We ran rev-vdW-DF2//r²SCAN+rVV10 on the etch step (*O)3SiCl + HF(g) → (*O)2SiClF + *OH (HF breaking the Si-O back bond) on hydroxylated α-cristobalite SiO₂(101) (4.9 OH/nm², single silanols) (1.63 nm² cell) (remark: not checked against measurements) and found that its energy change on adsorption of the intact reactant (negative if bound) is -0.60 eV, its relative energy of the product (separated reactants = 0) is 0.67 eV and its reaction energy E_rxn of product formation at the best site located, referenced to infinitely separated reactants is -0.35 eV.
When the reaction SiCl4(g) → SiCl3* + Cl* (dissociative adsorption; SiCl3 goes to the C atom and Cl to the Si atom) at an atom of a step's edge and the lower terrace's nearest (bare C and bare Si) on otherwise H-covered 4H-SiC(0001) with bilayer steps (2.62 nm² cell) is calculated with RPBE//r²SCAN+rVV10 (remark: not checked against measurements), the energy of adsorption before reaction, with negative values for bound states is 0.21 eV and the product energy referenced to the separated reactants is -0.83 eV.
When the etch step H2O2(g) → H2O (near the surface, with no covalent bond to it) + O (on the site's own Ge and its neighbour Si), with the surface's Ge-Si (the named bond) parted (the first reaction of H2O2 near the Ge-Si dimer bond of (*Si)2(*SiH)GeH) on Si0.5Ge0.5(100)-(2×1), with one H on each dimer atom (at a site where one Si atom starts bonded to H at 1.49, Ge at 2.38, Ge at 2.39, Ge at 2.44 Å, 1.22 nm² cell) is calculated with rev-vdW-DF2//r²SCAN+rVV10 (remark: not checked against measurements; one random arrangement of the alloy), the energy of adsorption before the reaction step (negative if bound) is -0.22 eV and the energy of reaction, separated reactants to product is -4.46 eV.
When the reaction PH2C(CH3)3(g) → PHC(CH3)3* + H* (dissociative adsorption) at the two atoms of one dimer (bare Si and bare Si) on bare silicon (001) wafer surface, 2×1 reconstructed (2.36 nm² cell) is calculated with rev-vdW-DF2//r²SCAN+rVV10 (remark: not checked against measurements), the energy of adsorption before reaction, with negative values for bound states is -1.60 eV and the product energy referenced to the separated reactants is -2.27 eV.
When the etch step (*N)2(*NH)SiCl + HF(g) → (*N)2(*NH)SiF + HCl(g) (HF replacing Cl) on β-Si₃N₄(0001) with NH₂ and NH coverages of 6.0 and 6.0 nm⁻² (1.50 nm² cell) is calculated with RPBE//r²SCAN+rVV10 (remark: not checked against measurements), the energy change on adsorption of the intact reactant (negative if bound) is -0.26 eV, the ΔE_rxn with reactants and products at infinite separation is -0.68 eV, the energy of reaction from infinitely separated reactants to surface-bound products prior to desorption is -0.74 eV and the E_des of the gaseous product is 0.07 eV.
When the etch step (*Ge)2(*GeCl)GeCl + H(g) → (*Ge)2GeHCl + *GeCl• (H• breaking the Ge-Ge dimer bond) on Ge(100)-(2×1) surface with every surface dimer terminated by one Cl per atom (1.28 nm² cell) is calculated with HSE06-D3(BJ)//r²SCAN+rVV10 (remark: not checked against measurements; the radical is already chemically bound), the energy of adsorption before the reaction step (negative if bound) is -0.38 eV.
We ran rev-vdW-DF2//r²SCAN+rVV10 on the reaction HfCl4 → HfCl3* + Cl* (dissociative adsorption) on adsorbate-free amorphous HfO₂ (1.19 nm² cell) (remark: not checked against measurements; includes a rearrangement of the surface; one patch of a glass that a learned potential made) and found that its energy change on reactant adsorption (adsorbed minus separated) is -2.38 eV.
When the reaction Hf(NMe2)4 → Hf(NMe2)3* + NMe2* (dissociative adsorption) on clean molybdenum (110) surface (1.12 nm² cell) is calculated with rev-vdW-DF2//r²SCAN+rVV10 (remark: not checked against measurements), the energy of adsorption before reaction, with negative values for bound states is -3.24 eV and the product energy referenced to the separated reactants is -3.37 eV.